L12 Al3Sc, Re on the Sc site by DFT-PBEsol (remark: not checked against measurements) -> trace of the relaxation volume tensor -10.7 Å3, strain derivative of the formation energy under tensile biaxial strain in the (001) plane 96 meV/%, strain coefficient of the formation energy for uniaxial stress along [100], tension positive 39 meV/%
perovskite-phase SrZrO3, (111) film at 0% biaxial strain, space group Pnma, pseudocubic axes a ≤ b ≤ c by DFT-PBEsol (remark: not checked against measurements) -> lattice parameter a 4.079 Å, cell parameter along the b axis 4.098 Å, cell length c 4.098 Å, formula-unit volume 68.52 Å3, mean metal–anion–metal bridging angle between octahedra 155.1 degrees, maximum deviation from 90° of the angles between lattice vectors 0.3 degrees
Si, substitutional Cl, with the pure elements as reservoirs by DFT-HSE06 (remark: not checked against measurements) -> defect formation energy at mid-gap 2.83 eV, lowest-formation-energy charge state at midgap 1 e, defect formation energy at the valence band maximum (q = +2) 2.04 eV, defect formation energy at the valence band maximum (q = +1) 2.25 eV, defect formation energy at the valence band maximum (q = 0) 3.06 eV
the gas-phase silylation VOCl3 + Si2H6 → VO(SiH3)Cl2 + SiH3Cl by transition-state theory with Eckart tunneling on ωB97M-V//ωB97X-D3(BJ) (remark: not checked against measurements) -> base-10 logarithm of the limiting high-pressure rate constant k_∞ in cm³ molecule⁻¹ s⁻¹ at 100 °C -33.7, base-10 logarithm of the limiting high-pressure rate constant k_∞ in cm³ molecule⁻¹ s⁻¹ at 200 °C -29.7, base-10 logarithm of the limiting high-pressure rate constant k_∞ in cm³ molecule⁻¹ s⁻¹ at 300 °C -27.0, base-10 logarithm of the limiting high-pressure rate constant k_∞ in cm³ molecule⁻¹ s⁻¹ at 400 °C -25.1
gaseous BeO⁻, doublet, anion of: beryllium monoxide by ωB97X-D3(BJ) -> E_ZPE 0.087 eV, vibrational constant ω_e 1409 cm⁻¹
InGaZnO4 (P2/m), vacancy of Ga next to a vacancy of O, Ga and Zn ordered in rows, charge 0, spin 1/2, on the O site with 2 Ga and 2 Zn at a mean 1.99 Å, about C1 symmetry, nucleus: O with 3 In at 2.10 to 2.11 Å, 3.1 Å from the atom with the most spin by DD-PBE0 on HSE06 geometries -> isotropic ¹⁷O HFCC -5.82 MHz, ¹⁷O dipolar hyperfine coupling T (A∥ = a_iso + 2T) -4.53 MHz, ¹⁷O C_Q 3.09 MHz, Voronoi spin population of the atom 0.024 electrons
bilayer of MoSSe (S-Mo-Se from the bottom) sliding from AbA BaB to AbA CbC stacking, sites lettered from the bottom, anions in capitals by DFT (LDA) (remark: not checked against measurements) -> maximum interlayer shear stress for sliding out of AbA BaB stacking 800 MPa
(-311) twin interface in monoclinic HfO2 by DFT-PBEsol (remark: not checked against measurements) -> work of separation 2.16 J/m²
AlI2 adsorbed on the Mo(111) surface by rev-vdW-DF2 (remark: this method missed its lab check) -> formation energy referenced to solid Al and gas-phase HI and H2 -5.32 eV
Cr(CO)6 precursor or reactant on an unpassivated α-Al2O3(0001) surface, coverage 0.73 per nm², intact by r2SCAN+rVV10 -> surface distortion energy 0.16 eV, E(adsorbate in adsorbed geometry) − E(relaxed free adsorbate) 0.04 eV, interaction energy between the deformed adsorbate and the deformed surface -1.50 eV, adsorption energy contribution from nonlocal vdW correlation -0.43 eV
an isolated pair of neutral H and Rb atoms, lowest electronic state found by scalar-relativistic r2SCAN -> energy spacing of the two most stable electronic configurations identified at an interatomic distance of 0.35 Å 0.92 eV, energy spacing of the two most stable electronic configurations identified at an interatomic distance of 0.4 Å 0.85 eV, energy spacing of the two most stable electronic configurations identified at an interatomic distance of 0.45 Å 0.74 eV, energy spacing of the two most stable electronic configurations identified at an interatomic distance of 0.5 Å 0.61 eV, energy spacing of the two most stable electronic configurations identified at an interatomic distance of 0.6 Å 0.32 eV, energy spacing of the two most stable electronic configurations identified at an interatomic distance of 0.7 Å 0.02 eV
Hf(OiPr)4 adsorbed on β-Si3N4(0001) with 6.0 NH2 and 6.0 NH per nm², coverage 0.67 per nm², intact by r2SCAN+rVV10 -> adsorbate net charge from Bader analysis -0.06 e, VL shift upon adsorption 0.24 eV